With r2SCAN meta-GGA, we obtain for a film with its surfaces parallel to the (111) planes of GaMg3 (approximately 12 Å thick, with Y on the outermost Ga sites) a work function of 2.7 eV. Calculations on the (010) surface of InAlBP3 in Imm2 (9.2 Å film) with DFT (PBEsol) yield a work function of 4.9 eV. With r2SCAN meta-GGA, we obtain for the (11-20) facet of AsCNbZr in P-3m1 (film 5.0 angstroms in thickness) a work function of 3.9 eV. Calculations on the (110) surface of MnP-type ZrTe in Pnma (8.3 Å film) with r2SCAN meta-GGA (remark: doubtful) yield a work function of 3.8 eV. With r²SCAN-L, we obtain for a film with its surfaces parallel to the (11-20) planes of NiSn (film thickness ~14 Å) a work function of 4.5 eV. Calculations on the (101) facet of CaLa4Y in P4/mmm (film 10.7 angstroms in thickness) with r²SCAN+SOC yield a work function of 2.9 eV. With r2SCAN meta-GGA, we obtain for the (010) facet of C2NiPu in Amm2 (film 4.5 angstroms in thickness) a work function of 3.7 eV. With DFT (PBEsol), we obtain for the (101) surface of Ti3Ir2Pd in P4/mmm (11.1 Å film) a work function of 4.2 eV. Calculations on the (010) surface of HfZrW2C4 in C2/m (6.3 Å film) with r2SCAN meta-GGA yield a work function of 3.7 eV. Calculations on a film with its surfaces parallel to the (010) planes of Co5Fe (approximately 10 Å thick, with Ni on the outermost Co sites) with HSE06 hybrid DFT yield a work function of 3.9 eV. With r²SCAN+rVV10, we obtain for the (001) surface of AuCu3Al2 in I41/amd (23.0 Å film) a work function of 4.7 eV. Calculations on an As_Se center (site 1 of 5) in a sheet of Ga8Se5Te3 (20% As substitution) with DFT (PBEsol) (remark: doubtful) yield a work function of 5.3 eV. Calculations on the (10-11) facet of AlB2-type tantalum diboride (film 8.3 angstroms in thickness) with HSE06 hybrid DFT yield a work function of 4.3 eV. Measurements on TaB2 (P6/mmm) find a work function of 4.09 eV (298 K). Calculations on a (100) film of Zr2ZnAl (about 11 Å thick ({110} on the underlying tetragonal axes), with Ga for the outermost Al) with r2SCAN meta-GGA yield a work function of 3.8 eV. Calculations on the (10-10) surface of Y3ZnGa2 in P-3m1 (8.6 Å film) with DFT-LDA yield a work function of 3.6 eV. With r²SCAN+SOC, we obtain for the (100) facet of Mo4V in C2/m (film 12.6 angstroms in thickness) a work function of 4.1 eV. Calculations on the (0001) surface of WCuAl in P3112 (4.2 Å film) with DFT-LDA yield a work function of 4.7 eV. With DFT (PBEsol), we obtain for the (100) facet of As2SeSiY4 in I-4m2 (film 5.7 angstroms in thickness) a work function of 3.8 eV. Calculations on the (10-10) facet of AlTe2Y6 in P-62m (film 14.2 angstroms in thickness) with r2SCAN meta-GGA yield a work function of 3.1 eV. With HSE06 hybrid DFT, we obtain for the (100) facet of D022 Ni3Ta in I4/mmm (film 3.6 angstroms in thickness) a work function of 4.5 eV. With HSE06 hybrid DFT, we obtain for the (111) facet of In2Mg6N in Fm-3m (film 20.4 angstroms in thickness) a work function of 3.9 eV. Calculations on the (100) facet of FeIr2 in C2/m (film 4.7 angstroms in thickness) with DFT (PBEsol) (remark: not the ground state) yield a work function of 5.2 eV. With HSE06 hybrid DFT, we obtain for the (11-20) facet of CaScSe2 in R-3m (film 5.9 angstroms in thickness) a work function of 2.5 eV. Calculations on the (110) facet of Ag3Zr2 in I4/mmm (film 4.7 angstroms in thickness) with r²SCAN+SOC yield a work function of 3.9 eV.